Simulation summary

When Si–H bond cleavage in Si(OH)3-H by HF in aqueous solution (microsolvated by 3 extra waters, 1 mol/L etchant, associative route) is calculated with ωB97M-V/SMD//B3LYP-D4 (remark: this method missed its lab check; the change with temperature is unreliable), the Gibbs energy barrier at 80 °C (largest rise from the reactants or any minimum reached first) is 81.9 kJ/mol and the log10 of the Eyring rate per bond in s⁻¹ (80 °C, 1 mol/L of etchant) is 0.8.

When the aqueous cleavage of the Si-H bond of SiH2F-H by OH⁻ (3 further explicit waters, etchant at 1 mol/L, associative path) is calculated with ωB97M-V/SMD//B3LYP-D4 (remark: this method missed its lab check; the change with temperature is unreliable), the Gibbs energy barrier at 80 °C (largest rise from the reactants or any minimum reached first) is 60.2 kJ/mol and the log10 of the Eyring rate per bond in s⁻¹ (80 °C, 1 mol/L of etchant) is 4.0.

When acid-promoted hydrolysis of the Si–C linkage in Si(CH2SiH3)2(OH)–CH2SiH3 (model compound for SiC or SiCO) with aqueous H3O⁺ (extra explicit H2O: 3, etchant: 1 mol/L, mechanism: dissociative) is calculated with ωB97M-V/SMD//B3LYP-D4 (remark: this method missed its lab check; the change with temperature is unreliable; probably too high, as the hydronium must stay beside the bond), the Gibbs energy barrier at 80 °C (largest rise from the reactants or any minimum reached first) is 167.4 kJ/mol, the log10 of the Eyring rate per bond in s⁻¹ (80 °C, 1 mol/L of etchant) is -11.9, the Gibbs energy barrier at 160 °C (largest rise from the reactants or any minimum reached first) is 183.2 kJ/mol and the log10 of the Eyring rate per bond in s⁻¹ (160 °C, 1 mol/L of etchant) is -9.1.

When the aqueous cleavage of the Sn-O bond of Sn(CH3)(OH)2-OSn(OH)2CH3 (a cluster model of a tin-oxo resist) by HF2⁻ with NH4⁺ (1 M pre-complexed etchant, +3 explicit H2O, new metal-ligand bond forms first) is calculated with ωB97M-V/SMD//B3LYP-D4 (remark: this method missed its lab check; the change with temperature is unreliable; the metal has fewer neighbors than in many solids, so may react far more easily than its film; the metal may hold too few waters; ωB97M-V's barriers on metals are below measured ones; forms with a further bridge, which can be much lower, were left out), the Gibbs energy barrier at 80 °C (largest rise from the reactants or any minimum reached first) is 40.3 kJ/mol and the log10 of the Eyring rate per bond in s⁻¹ (80 °C, 1 mol/L of preassociated etchant) is 6.9.

When the aqueous cleavage of the Si-O bond of Si(OH)3-OAs(OH)2 (a cluster model of arsenic-doped oxide) by water (3 further explicit waters, in pure water, associative path) is calculated with ωB97M-V/SMD//B3LYP-D4 (remark: this method missed its lab check; the change with temperature is unreliable), the Gibbs energy barrier at 80 °C (largest rise from the reactants or any minimum reached first) is 90.9 kJ/mol, the log10 of the Eyring rate per bond in s⁻¹ (80 °C, in pure water) is -0.6, the Gibbs energy barrier at 160 °C (largest rise from the reactants or any minimum reached first) is 107.5 kJ/mol and the log10 of the Eyring rate per bond in s⁻¹ (160 °C, in pure water) is 0.0.

When B–F bond cleavage in [BF3-F]⁻ by OH⁻ in aqueous solution (microsolvated by 3 additional H2O, c(etchant) = 1 mol/L, direct path without an adduct) is calculated with ωB97M-V/SMD//B3LYP-D4 (remark: this method missed its lab check; the change with temperature is unreliable; continuum solvation is poor at so high a charge), the Gibbs energy barrier at 80 °C (largest rise from the reactants or any minimum reached first) is 198.5 kJ/mol and the log10 of the Eyring rate per bond in s⁻¹ (80 °C, 1 mol/L of etchant) is -16.5.

When the reaction in which H2O2 in water oxidizes the germanium–tin bond of the GeSn model cluster GeH3-SnH3 (one-step oxidation, [etchant] = 1 M, 3 extra explicit H2O) is calculated with ωB97M-V/SMD//B3LYP-D4 (remark: this method missed its lab check; the change with temperature is unreliable), the Gibbs energy barrier at 80 °C (largest rise from the reactants or any minimum reached first) is 167.4 kJ/mol and the log10 of the Eyring rate per bond in s⁻¹ (80 °C, 1 mol/L of etchant) is -11.9.

When the aqueous cleavage of the Si-C bond of Si(OH)3-CH2NH2 (a cluster model of a low-k film, as made or after a plasma) by water (3 additional explicit water molecules, pure water, associative mechanism) is calculated with ωB97M-V/SMD//B3LYP-D4 (remark: this method missed its lab check; the change with temperature is unreliable), the Gibbs energy barrier at 80 °C (largest rise from the reactants or any minimum reached first) is 110.2 kJ/mol, the log10 of the Eyring rate per bond in s⁻¹ (80 °C, in pure water) is -3.4, the Gibbs energy barrier at 160 °C (largest rise from the reactants or any minimum reached first) is 124.0 kJ/mol and the log10 of the Eyring rate per bond in s⁻¹ (160 °C, in pure water) is -2.0.

We ran ωB97M-V/SMD//B3LYP-D4 on the aqueous cleavage of the Al-N bond of [Al(OH)3-NH2]⁻ (a cluster model of AlN in an alkali) by acid hydrolysis with H3O⁺ (hydrolytic pathway, 1 M etchant, 3 added explicit waters) (remark: this method missed its lab check; the change with temperature is unreliable; the metal has fewer neighbors than in many solids, so may react far more easily than its film; the metal may hold too few waters; ωB97M-V's barriers on metals are below measured ones) and found that its Gibbs energy barrier at 80 °C (largest rise from the reactants or any minimum reached first) is 28.1 kJ/mol, its log10 of the Eyring rate per bond in s⁻¹ (80 °C, 1 mol/L of etchant) is 8.7, its Gibbs energy barrier at 160 °C (largest rise from the reactants or any minimum reached first) is 26.9 kJ/mol and its log10 of the Eyring rate per bond in s⁻¹ (160 °C, 1 mol/L of etchant) is 9.7.

When the aqueous cleavage of the B-O bond of B(OH)2-OSi(OH)3 (a cluster model of borosilicate glass) by acetic acid (3 further explicit waters, etchant at 1 mol/L, associative path) is calculated with ωB97M-V/SMD//B3LYP-D4 (remark: this method missed its lab check; the change with temperature is unreliable), the Gibbs energy barrier at 80 °C (largest rise from the reactants or any minimum reached first) is 72.5 kJ/mol and the log10 of the Eyring rate per bond in s⁻¹ (80 °C, 1 mol/L of etchant) is 2.1.

We ran ωB97M-V/SMD//B3LYP-D4 on the aqueous cleavage of the Si-N bond of Si(NHSiH3)2F-NHSiH3 (a cluster model of silicon nitride) by HF2⁻ with NH4⁺ (3 further explicit waters, etchant at 1 mol/L, its parts already together, associative path) (remark: this method missed its lab check; the change with temperature is unreliable; ωB97M-V's Si-N barriers are far below those from measured etch rates) and found that its Gibbs energy barrier at 80 °C (largest rise from the reactants or any minimum reached first) is 60.7 kJ/mol and its log10 of the Eyring rate per bond in s⁻¹ (80 °C, 1 mol/L of preassociated etchant) is 3.9.

When the aqueous cleavage of the Si-N bond of Si(NH2)2(OH)-NH2 (a cluster model of silicon nitride) by HF2⁻ (3 further explicit waters, etchant at 1 mol/L, associative path) is calculated with ωB97M-V/SMD//B3LYP-D4 (remark: this method missed its lab check; the change with temperature is unreliable; ωB97M-V's Si-N barriers are far below those from measured etch rates), the Gibbs energy barrier at 80 °C (largest rise from the reactants or any minimum reached first) is 43.9 kJ/mol and the log10 of the Eyring rate per bond in s⁻¹ (80 °C, 1 mol/L of etchant) is 6.4.

We ran ωB97M-V/SMD//B3LYP-D4 on Si-N bond breaking by H2O in the water-solvated Si(CH3)2(NH2)-NHSiH3 cluster model of SiCN (neat H₂O, direct path not via an adduct, 3 added explicit H₂O) (remark: this method missed its lab check; the change with temperature is unreliable; a lower path may exist; ωB97M-V's Si-N barriers are far below those from measured etch rates) and found that its Gibbs energy barrier at 80 °C (largest rise from the reactants or any minimum reached first) is 126.7 kJ/mol, its log10 of the Eyring rate per bond in s⁻¹ (80 °C, in pure water) is -5.9, its Gibbs energy barrier at 160 °C (largest rise from the reactants or any minimum reached first) is 140.7 kJ/mol and its log10 of the Eyring rate per bond in s⁻¹ (160 °C, in pure water) is -4.0.

When the aqueous cleavage of the Si-N bond of SiH2(NH2)-NHSiH3 (a cluster model of hydrogen-rich nitride or polysilazane) by water (3 further explicit waters, in pure water, associative path) is calculated with ωB97M-V/SMD//B3LYP-D4 (remark: this method missed its lab check; the change with temperature is unreliable; ωB97M-V's Si-N barriers are far below those from measured etch rates), the Gibbs energy barrier at 80 °C (largest rise from the reactants or any minimum reached first) is 91.9 kJ/mol, the log10 of the Eyring rate per bond in s⁻¹ (80 °C, in pure water) is -0.7, the Gibbs energy barrier at 160 °C (largest rise from the reactants or any minimum reached first) is 105.7 kJ/mol and the log10 of the Eyring rate per bond in s⁻¹ (160 °C, in pure water) is 0.2.

We ran ωB97M-V/SMD//B3LYP-D4 on the aqueous cleavage of the Si-O bond of Si(C2H5)(OH)2-OSiH3 (a cluster model of a low-k film or a silane's monolayer) by F⁻ (microsolvated by 3 extra waters, 1 mol/L etchant, associative route) (remark: this method missed its lab check; the change with temperature is unreliable) and found that its Gibbs energy barrier at 80 °C (largest rise from the reactants or any minimum reached first) is 80.2 kJ/mol and its log10 of the Eyring rate per bond in s⁻¹ (80 °C, 1 mol/L of etchant) is 1.0.

We ran ωB97M-V/SMD//B3LYP-D4 on the acid hydrolysis of the Si–Cl bond in Si(SiH3)3–Cl (a cluster model of halogen-etched silicon) by H3O⁺ in aqueous solution (microsolvated by 3 extra waters, 1 mol/L etchant, associative route) (remark: this method missed its lab check; the change with temperature is unreliable; probably too high, as the hydronium must stay beside the bond) and found that its Gibbs energy barrier at 80 °C (largest rise from the reactants or any minimum reached first) is 90.1 kJ/mol, its log10 of the Eyring rate per bond in s⁻¹ (80 °C, 1 mol/L of etchant) is -0.5, its Gibbs energy barrier at 160 °C (largest rise from the reactants or any minimum reached first) is 107.2 kJ/mol and its log10 of the Eyring rate per bond in s⁻¹ (160 °C, 1 mol/L of etchant) is 0.0.

We ran ωB97M-V/SMD//B3LYP-D4 on acid hydrolysis of the Y–O bond in the Y2O3 cluster model YCl2(H2O)-OY(OH)2(H2O) by aqueous H3O⁺ (hydrolytic pathway, 1 M etchant, 3 added explicit waters) (remark: this method missed its lab check; the change with temperature is unreliable; the metal has fewer neighbors than in many solids, so may react far more easily than its film; the metal may hold too few waters; ωB97M-V's barriers on metals are below measured ones; forms with a further bridge, which can be much lower, were left out) and found that its Gibbs energy barrier at 80 °C (largest rise from the reactants or any minimum reached first) is 61.0 kJ/mol, its log10 of the Eyring rate per bond in s⁻¹ (80 °C, 1 mol/L of etchant) is 3.8, its Gibbs energy barrier at 160 °C (largest rise from the reactants or any minimum reached first) is 63.8 kJ/mol and its log10 of the Eyring rate per bond in s⁻¹ (160 °C, 1 mol/L of etchant) is 5.3.

We ran ωB97M-V/SMD//B3LYP-D4 on the aqueous cleavage of the Si-O bond of SiF3-OB(OH)2 (a cluster model of borosilicate glass) by HF (3 further explicit waters, etchant at 1 mol/L, associative path) (remark: this method missed its lab check; the change with temperature is unreliable) and found that its Gibbs energy barrier at 80 °C (largest rise from the reactants or any minimum reached first) is 39.6 kJ/mol and its log10 of the Eyring rate per bond in s⁻¹ (80 °C, 1 mol/L of etchant) is 7.0.

When the aqueous oxidation of the Si-Si bond of Si(OH)3-SiH3 (a cluster model of silicon) by H2O2 with H3O⁺ (3 extra waters included explicitly, relative to the preassociated etchant at 1 M, multistep oxidation path) is calculated with ωB97M-V/SMD//B3LYP-D4 (remark: this method missed its lab check; the change with temperature is unreliable), the Gibbs energy barrier at 80 °C (largest rise from the reactants or any minimum reached first) is 104.0 kJ/mol and the log10 of the Eyring rate per bond in s⁻¹ (80 °C, 1 mol/L of preassociated etchant) is -2.5.

When the silicon nitride wet-etch step in which aqueous F⁻ with NH4⁺ breaks the Si-N bond of the model cluster Si(NH2)3-NHSiH3 (associative mechanism, 3 additional explicit waters, preformed etchant complex at 1 mol/L) is calculated with ωB97M-V/SMD//B3LYP-D4 (remark: this method missed its lab check; the change with temperature is unreliable; probably overstates the barrier, as another protonated group would leave first; ωB97M-V's Si-N barriers are far below those from measured etch rates), the Gibbs energy barrier at 80 °C (largest rise from the reactants or any minimum reached first, even off the path) is 68.5 kJ/mol and the log10 of the Eyring rate per bond in s⁻¹ (80 °C, 1 mol/L of preassociated etchant) is 2.7.